Calculated properties

crystal; space group; system; functional; remark; result
hexagonal TaN (tantalum(III) nitride); P-6m2, no. 187; isolated [2-1-10] nanowire with a diameter of 1.14 nm, made, wire stoichiometry Ta14N14, 28 atoms in the 1D unit cell; PBEsol on rescaled r2SCAN geometries; -; "largest local magnetic moment on any atom 0.41 μ_B; algebraically smallest magnetic moment on any atom (largest moment defined as positive) -0.32 μ_B; net total of the atom-resolved magnetic moments (28-atom cell) 0.13 μ_B"
cubic Rh (elemental rhodium); Fm-3m, no. 225; isolated [110] nanowire with a diameter of 0.63 nm, made, periodic cell containing 6 atoms; PBEsol on rescaled r2SCAN geometries; functionals differ widely on its moments; "largest local magnetic moment on any atom 0.35 μ_B; algebraically smallest magnetic moment on any atom (largest moment defined as positive) -0.35 μ_B; net total of the atom-resolved magnetic moments (6-atom cell) 0.00 μ_B"